Computed values

Crystal	Functional	Distance to the nearest Ru atom (at the easiest hop's saddle) [Å]	Height above the clean surface's outermost atom (at the easiest hop's saddle) [Å]	Bader charge (at the easiest hop's saddle) [e]	Magnitude of its Hirshfeld spin moment (at the easiest hop's saddle) [μB]
single Au atom adsorbed on Ru(10-10)	PBEsol	2.50	1.72	-0.29	0.00